{"formula": "amorphous phase of InGaZnO4 (270 K/ps quench)", "case": "O atom (bonded to 2 In and 2 Zn; to 3 In and 1 Zn without the defect; 1.69 Å from the defect) at an O vacancy (charge +2; the missing O was bonded to 2 In and 2 Zn; nearest metals Zn at 1.6 Å, Zn at 1.9 Å, In at 2.5 Å, In at 2.6 Å and Ga at 3.0 Å)", "xc": "LAK on r²SCAN geometries", "remark": "such values missed their lab check; a learned potential made the glass; includes a lasting rearrangement of the glass", "C_Q(¹⁷O) [MHz]": -2.86}